Calculated properties

Q: What does GGA-PBE give for a S_{B} center (site 1 of 2) in FeNiB2 (Pmc2_1) (dopant: S, 6.25%)?
A: The electronic density of states near the Fermi level (within about 0.4 eV) is 0.541 states/eV per atom, the spin polarization near the Fermi level is 0.04 %, the net spin magnetisation per cell is 0.884 μB and the largest single-site spin moment (m_max) is 0.542 μB.